First-principles data

HSE06 on r²SCAN geometries run on amorphous InGaZnO4 of low density (5.53 g/cm³), Zn atom (bonded to 4 O; 3.27 Å from the defect) at interstitial H (charge -1; as H on metal; nearest metals Zn at 1.6 Å, In at 2.0 Å, Zn at 3.2 Å, Zn at 3.3 Å and In at 3.7 Å) (remark: such values missed their lab check; a learned potential made the glass; usually not the lowest form at this charge) finished: quadrupole coupling C_Q of ⁶⁷Zn = 26.8 MHz